Simulation summary

CSi7Sn2 (R3m), (0001) plane strained biaxially by -1.5% by r²SCAN -> unit-cell edge length a 3.808 angstrom, lattice parameter c 48.13 angstrom, crystal density 3.677 g/cm³, average nearest-neighbor distance 2.258 angstrom, minimum first-shell distance around Si 1.897 angstrom, maximum first-shell bond length around silicon 2.616 angstrom
AsCaP3Pd2 (Imm2), (001) plane strained biaxially by -1.2% by r²SCAN -> unit-cell edge length a 5.390 angstrom, b 6.981 angstrom, lattice parameter c 7.252 angstrom, crystal density 5.121 g/cm³, average nearest-neighbor distance 2.367 angstrom, minimum first-shell distance around Pd 2.359 angstrom
CaCl2I2Rb2 (I4/mmm), pressure: 3 GPa by r²SCAN -> unit-cell edge length a 5.187 angstrom, lattice parameter c 17.57 angstrom, crystal density 3.763 g/cm³, average nearest-neighbor distance 2.968 angstrom, minimum first-shell distance around Ca 2.594 angstrom, maximum first-shell bond length around calcium 2.594 angstrom
Ir3Li3Si2SnTi3 (Imm2) by HSE -> unit-cell edge length a 4.260 angstrom, b 12.80 angstrom, lattice parameter c 6.066 angstrom, crystal density 9.196 g/cm³, average nearest-neighbor distance 2.541 angstrom, minimum first-shell distance around Si 2.549 angstrom
two-layer pseudowollastonite (monocalcium silicate), uniaxial strain ∥ [001]: +1.2% by r²SCAN -> unit-cell edge length a 11.78 angstrom, b 6.810 angstrom, lattice parameter c 10.64 angstrom, crystal density 2.914 g/cm³, average nearest-neighbor distance 1.744 angstrom, minimum first-shell distance around Ca 2.271 angstrom; vs measured: unstrained CaSiO3 (pseudowollastonite, C2/c): density = 2.9 g/cm³
Ge2Ir (Pnnm) by r²SCAN -> unit-cell edge length a 5.865 angstrom, b 6.041 angstrom, lattice parameter c 2.902 angstrom, crystal density 10.90 g/cm³, average nearest-neighbor distance 2.493 angstrom, mean Ge–neighbor distance (6 nearest neighbors) 2.642 angstrom
SrIn5 (P6/mmm) by GGA-PBEsol -> unit-cell edge length a 5.171 angstrom, lattice parameter c 6.913 angstrom, crystal density 6.865 g/cm³, average nearest-neighbor distance 3.129 angstrom
GaAl4P5 (I-4) by r²SCAN -> unit-cell edge length a 8.647 angstrom, lattice parameter c 5.468 angstrom, crystal density 2.701 g/cm³, average nearest-neighbor distance 2.367 angstrom, minimum first-shell distance around Ga 2.369 angstrom, maximum first-shell bond length around gallium 2.369 angstrom
HgZn4STe4 (R3m), +1% uniaxial strain along [1-100] by r²SCAN -> unit-cell edge length a 4.315 angstrom, lattice parameter c 52.66 angstrom, crystal density 5.936 g/cm³, average nearest-neighbor distance 2.577 angstrom, minimum first-shell distance around Te 2.630 angstrom, maximum first-shell bond length around tellurium 2.782 angstrom
Al5AsSb4 (R3m), +1% uniaxial strain along [1-100] by HSE -> unit-cell edge length a 4.324 angstrom, lattice parameter c 52.55 angstrom, crystal density 4.106 g/cm³, average nearest-neighbor distance 2.607 angstrom, minimum first-shell distance around As 2.472 angstrom, maximum first-shell bond length around arsenic 2.596 angstrom
Ba4O3 (P-43m) by r²SCAN -> unit-cell edge length a 6.057 angstrom, crystal density 4.463 g/cm³, average nearest-neighbor distance 2.568 angstrom
ε-Ag3Sn (Pmmn), -1% biaxial strain in the (001) plane by r²SCAN -> unit-cell edge length a 4.773 angstrom, b 5.945 angstrom, lattice parameter c 5.266 angstrom, crystal density 9.831 g/cm³, average nearest-neighbor distance 2.939 angstrom, minimum first-shell distance around Ag 2.931 angstrom; vs measured: Ag3Sn (Pmmn): a = 2.99, c = 4.81 Å (on the paper's own axes); unstrained Ag3Sn (Cu3Ti type (oP8), Pmmn): density = 9.93 g/cm³
CMgScSnTi (Pmmm), uniaxial strain ∥ [010]: +2.25% by r²SCAN -> unit-cell edge length a 4.261 angstrom, b 4.457 angstrom, lattice parameter c 4.499 angstrom, crystal density 4.817 g/cm³, average nearest-neighbor distance 2.364 angstrom, minimum first-shell distance around Ti 2.131 angstrom
InGa2AlSb4 (I-4) by r²SCAN -> unit-cell edge length a 6.255 angstrom, lattice parameter c 12.47 angstrom, crystal density 5.228 g/cm³, average nearest-neighbor distance 2.681 angstrom
Al2As4Ga3Sb (Imm2) by r²SCAN -> unit-cell edge length a 4.081 angstrom, b 4.082 angstrom, lattice parameter c 28.82 angstrom, crystal density 4.736 g/cm³, average nearest-neighbor distance 2.484 angstrom
GeHf2 (I4/mcm) by r²SCAN -> unit-cell edge length a 6.596 angstrom, lattice parameter c 5.294 angstrom, crystal density 12.39 g/cm³, average nearest-neighbor distance 2.764 angstrom; vs measured: a = 6.574, c = 5.361 Å (CuAl2 type)
A15 AlMo3 by GGA-PBEsol -> unit-cell edge length a 4.920 angstrom, crystal density 8.780 g/cm³, average nearest-neighbor distance 2.533 angstrom; vs measured: a = 4.96 Å (cP8), density = 8.2 g/cm³
rock-salt GaTe (Fm-3m), -3% uniaxial strain along [111] by r²SCAN -> unit-cell edge length a 5.839 angstrom, crystal density 6.591 g/cm³, average nearest-neighbor distance 2.920 angstrom, minimum first-shell distance around Ga 2.920 angstrom, maximum first-shell bond length around gallium 2.920 angstrom, mean transverse strain ε_trans 0.926 %; vs measured: unstrained GaTe (monoclinic, C2/m): density = 5.44 g/cm³
BaIn3Mg (I-4m2) by r²SCAN -> unit-cell edge length a 4.838 angstrom, lattice parameter c 12.61 angstrom, crystal density 5.695 g/cm³, average nearest-neighbor distance 3.078 angstrom, minimum first-shell distance around Ba 3.711 angstrom, maximum first-shell bond length around barium 3.973 angstrom
Ti2AlC (R-3m) by r²SCAN -> unit-cell edge length a 3.056 angstrom, lattice parameter c 20.66 angstrom, crystal density 4.017 g/cm³, average nearest-neighbor distance 2.302 angstrom; vs measured: Ti2AlC (P63/mmc): density = 4 g/cm³ (polycrystal, 298 K)
B2 InPd, uniaxial strain ∥ [111]: +0.75% by r²SCAN -> unit-cell edge length a 3.269 angstrom, crystal density 10.51 g/cm³, average nearest-neighbor distance 2.825 angstrom, minimum first-shell distance around In 2.825 angstrom, maximum first-shell bond length around indium 2.850 angstrom, mean transverse strain ε_trans -0.255 %; vs measured: unstrained InPd (B2, Pm-3m): a = 3.249 Å
Al3As3GaP (Amm2), (001) plane strained biaxially by -1.5% by r²SCAN -> unit-cell edge length a 3.917 angstrom, b 7.832 angstrom, lattice parameter c 11.40 angstrom, crystal density 3.861 g/cm³, average nearest-neighbor distance 2.402 angstrom, minimum first-shell distance around As 2.422 angstrom
Br3Pb (C2/m) by r²SCAN+rVV10 -> unit-cell edge length a 9.889 angstrom, b 4.800 angstrom, lattice parameter c 11.79 angstrom, crystal density 5.589 g/cm³, average nearest-neighbor distance 2.862 angstrom, conventional-cell β 108.4 degrees
Si5Sn (Imm2) by GGA-PBEsol -> unit-cell edge length a 3.960 angstrom, b 11.88 angstrom, lattice parameter c 5.620 angstrom, crystal density 3.255 g/cm³, average nearest-neighbor distance 2.382 angstrom, minimum first-shell distance around Sn 2.547 angstrom